Calculations on the (11-22) surface of CsK3 (P63/mmc) with r2SCAN+rVV10 (remark: perhaps lowered by a distortion) yield a surface energy γ of 0.1 J/m².
Calculations on the (100) face of tetragonal Ti$_{4}$N$_{5}$ (titanium nitride) (I4/m) with r2SCAN+rVV10 yield a surface energy γ of 1.8 J/m².
With r²SCAN, we obtain for the (150) face of orthorhombic Mn$_{2}$CoAl$_{2}$B$_{2}$ (manganese cobalt aluminum boride) (Cmmm) a surface energy γ of 2.4 J/m².
Calculations on the (001) surface of Pd5TlP (P4/mmm) with r²SCAN yield a surface energy γ of 1.2 J/m².
With r²SCAN, we obtain for the (10$\bar{1}$4) face of hexagonal Th$_{2}$NiP$_{2}$ (thorium nickel phosphide) (P6$_{3}$/mmc) (no spin) a surface energy γ of 1.5 J/m².
With r²SCAN, we obtain for the (110) surface of Zr3SnO8 (P-43m) a surface energy γ of 1.9 J/m².
Calculations on the (102) face of orthorhombic intermetallic HfCrCo (Amm2) with r²SCAN yield a surface energy γ of 2.4 J/m².
With r²SCAN, we obtain for the (111) face of monoclinic ordered Sr$_{0.5}$Ca$_{0.5}$O$_{2}$ (C2) a surface energy γ of 0.7 J/m².
Calculations on the (110) face of tetragonal intermetallic ScNb$_{2}$Al$_{4}$ (I4/mmm) with GGA-PBEsol yield a surface energy γ of 1.9 J/m².
With r2SCAN+D4, we obtain for the (102) face of orthorhombic SbAsS$_{3}$ (Pnma) a surface energy γ of 0.2 J/m².
Calculations on the (0001) face of rhombohedral Ac$_{6}$NpO$_{12}$ (actinium neptunium oxide) (R$\bar{3}$) with r²SCAN yield a surface energy γ of 0.7 J/m².
With r²SCAN, we obtain for the (110) face of monoclinic Mg$_{2}$Te$_{3}$O$_{8}$ (C2/c) a surface energy γ of 0.5 J/m².
Calculations on the (411) face of tetragonal pentamolybdenum trisilicide (I4/mcm) with r²SCAN yield a surface energy γ of 2.6 J/m².
With r²SCAN, we obtain for the (11$\bar{2}$0) face of hexagonal Zr$_{3}$Cu$_{4}$Si$_{2}$ (zirconium copper silicide) (P$\bar{6}$2m) a surface energy γ of 2.1 J/m².
Calculations on the (103) face of orthorhombic intermetallic Ca$_{2}$Pd$_{3}$ (Immm) with r²SCAN yield a surface energy γ of 1.0 J/m².
Calculations on the (100) surface of FeVTe2 (P21/c) with r²SCAN yield a surface energy γ of 0.0 J/m².
With r²SCAN, we obtain for the (10$\bar{1}$1) face of trigonal Cr$_{2}$Rh$_{4}$C (chromium rhodium carbide) (P$\bar{3}$m1) a surface energy γ of 2.1 J/m².
With r²SCAN, we obtain for the (01-18) surface of Sr2ZrSn(BO3)4 (R-3) a surface energy γ of 0.8 J/m².
With r²SCAN, we obtain for the (21-1) surface of Sr3CaRu2O9 (P21/c) a surface energy γ of 1.2 J/m².
With r²SCAN, we obtain for the (01-1) surface of Ag16Cu8RhP7Se32 (P1) a surface energy γ of 0.2 J/m².
Calculations on the (111) surface of Co2TaGa (Fm-3m) with r2SCAN+rVV10 yield a surface energy γ of 3.2 J/m².
With r²SCAN, we obtain for the (001) surface of Mn2FePb3 (Cmmm) a surface energy γ of 0.7 J/m².
With r²SCAN, we obtain for the (021) surface of Sr7CaTa16O48 (Cm) a surface energy γ of 1.3 J/m².
With r²SCAN, we obtain for the (10$\bar{1}$1) face of trigonal thallium pyrovanadate (P$\bar{3}$m1) a surface energy γ of 0.3 J/m².